HSE06 gives a defect pair of S incorporated on the O sublattice and a vacancy on the O sublattice in alpha-quartz silica in P3₂21, No. 154 (charge +1, spin 1/2, about C1 symmetry, nucleus: Si with 4 O at 1.58 to 1.81 Å, part of the defect, 4.5 Å from the atom with the most spin) (remark: this charge is never the stable one; the isotropic part lacks core polarization) a smallest-magnitude principal value of the ²⁹Si hyperfine tensor of 0.25 MHz, a median-magnitude eigenvalue of A(²⁹Si) of 0.26 MHz and a largest-magnitude principal component of A(²⁹Si) of -0.40 MHz.